Computed values

AuAsO2 in P2_1/m, (001)-plane biaxial strain: +1.6% by PBEsol -> calculated smallest direct gap 1.754 eV
Ga2Te3 in I4_1md by HSE06 -> calculated smallest direct gap 1.870 eV
Zn3SeTe2 in I-4m2 by HSE06@PBE -> calculated smallest direct gap 1.984 eV
K4ZnSb2 in R-3m by HSE06 -> calculated smallest direct gap 1.487 eV
InAl4SbAs4 in R3m, (11-20)-plane biaxial strain: +1% by TASK -> calculated smallest direct gap 1.678 eV
Ba2PtSe in R-3m by LDA -> calculated smallest direct gap 1.426 eV
AgAlSe2 in R-3m, constrained to the AgAlS2 lattice by HSE06 -> calculated smallest direct gap 2.591 eV [experimental value: unstrained AgAlSe2 (chalcopyrite, I-42d): band gap = 2.55 eV]
stannite Cu2CdGeTe4, -1.6% axial strain in the [001] direction by GW (G0W0@HSE06) -> calculated smallest direct gap 0.620 eV